[r²SCAN] Cr2MnGeN (I4/mcm): interband imaginary permittivity ε″ at 0.5 eV = 28, interband imaginary permittivity ε″ at 0.75 eV = 18, interband imaginary permittivity ε″ at 1 eV = 25, interband imaginary permittivity ε″ at 1.25 eV = 27, interband imaginary permittivity ε″ at 1.5 eV = 24, interband imaginary permittivity ε″ at 2 eV = 18
[r²SCAN] Ce2Ni3BeSi4 (P-4m2): interband imaginary permittivity ε″ at 3 eV = 14, interband imaginary permittivity ε″ at 5 eV = 9.9
[r²SCAN] ZnGa2Sn2 (P4/mbm): interband imaginary permittivity ε″ at 0.5 eV = 213, interband imaginary permittivity ε″ at 0.75 eV = 142, interband imaginary permittivity ε″ at 1 eV = 108, interband imaginary permittivity ε″ at 1.25 eV = 55, interband imaginary permittivity ε″ at 1.5 eV = 32, interband imaginary permittivity ε″ at 2 eV = 15
[r²SCAN] Ta2Rh3Pt3 (Pmmm): interband imaginary permittivity ε″ at 3 eV = 36, interband imaginary permittivity ε″ at 5 eV = 9.8
[r²SCAN] FeRh6Ir (Fm-3m): interband imaginary permittivity ε″ at 3 eV = 14, interband imaginary permittivity ε″ at 5 eV = 4.5
[r²SCAN] Mg2PdIn8 (P4/mmm): interband imaginary permittivity ε″ at 0.5 eV = 192, interband imaginary permittivity ε″ at 0.75 eV = 106, interband imaginary permittivity ε″ at 1 eV = 55, interband imaginary permittivity ε″ at 1.25 eV = 48, interband imaginary permittivity ε″ at 1.5 eV = 41, interband imaginary permittivity ε″ at 2 eV = 19
[r²SCAN] Sc3ZrZn4 (P4/mmm): interband imaginary permittivity ε″ at 3 eV = 14, interband imaginary permittivity ε″ at 5 eV = 5.8
[r²SCAN] Sc4Zn (I4/mmm): interband imaginary permittivity ε″ at 3 eV = 10, interband imaginary permittivity ε″ at 5 eV = 3.5
[r²SCAN] La2MgGa7 (P-4m2): interband imaginary permittivity ε″ at 3 eV = 19, interband imaginary permittivity ε″ at 5 eV = 7.3
[r²SCAN] Nb2W3Mo2 (R-3m): interband imaginary permittivity ε″ at 3 eV = 23, interband imaginary permittivity ε″ at 5 eV = 25
[r²SCAN] TiRh6Ga (P4/mmm): interband imaginary permittivity ε″ at 3 eV = 24, interband imaginary permittivity ε″ at 5 eV = 6.6
[r²SCAN] Sc4MgNi5 (P4/mmm): interband imaginary permittivity ε″ at 0.5 eV = 46, interband imaginary permittivity ε″ at 0.75 eV = 26, interband imaginary permittivity ε″ at 1 eV = 14, interband imaginary permittivity ε″ at 1.25 eV = 12, interband imaginary permittivity ε″ at 1.5 eV = 9.9, interband imaginary permittivity ε″ at 2 eV = 7.6
[r²SCAN] La2MgPd4Sn3 (P-4m2): interband imaginary permittivity ε″ at 0.5 eV = 97, interband imaginary permittivity ε″ at 0.75 eV = 41, interband imaginary permittivity ε″ at 1 eV = 23, interband imaginary permittivity ε″ at 1.25 eV = 18, interband imaginary permittivity ε″ at 1.5 eV = 14, interband imaginary permittivity ε″ at 2 eV = 13
[r2SCAN+rVV10] HgH2F3 (P21/m): interband imaginary permittivity ε″ at 0.5 eV = 0.01, interband imaginary permittivity ε″ at 0.75 eV = 0.01, interband imaginary permittivity ε″ at 1 eV = 0.01, interband imaginary permittivity ε″ at 1.25 eV = 0.01, interband imaginary permittivity ε″ at 1.5 eV = 0.01, interband imaginary permittivity ε″ at 2 eV = 0.02
[r²SCAN] Pt3AuB (C2/m): interband imaginary permittivity ε″ at 3 eV = 11, interband imaginary permittivity ε″ at 5 eV = 7.6
[r²SCAN] YGa2Ge2 (P-3m1): interband imaginary permittivity ε″ at 0.5 eV = 22, interband imaginary permittivity ε″ at 0.75 eV = 17, interband imaginary permittivity ε″ at 1 eV = 20, interband imaginary permittivity ε″ at 1.25 eV = 26, interband imaginary permittivity ε″ at 1.5 eV = 26, interband imaginary permittivity ε″ at 2 eV = 22